Simulation summary

formula; space group; method; remark; Ga₂AlTe₃–In₂AlTe₃ mixing energy (C2/m endmembers as reference) [meV per atom]
indium gallium aluminum telluride InGa₃Al₂Te₆; Cm, #8; PBEsol+D3(BJ); doubtful: it includes the strain energy of another functional's geometry; -0.409
indium gallium aluminum telluride In₃GaAl₂Te₆; Cm, #8; rev-vdW-DF2; -; 8.359